{"compound": "2H-tungsten disulfide", "space_group": "P6_3/mmc", "system": "N_{i}", "method": "DD-RSH-CAM", "distance from the N atom to its nearest neighbour, S (charge 0) [Å]": 1.65, "distance from the N atom to its nearest neighbour, S (charge -1) [Å]": 1.67}
{"compound": "3R-MoS2", "space_group": "R3m", "system": "interstitial N", "method": "r2SCAN+rVV10", "distance from the N atom to its nearest neighbour, S (charge 0) [Å]": 1.65}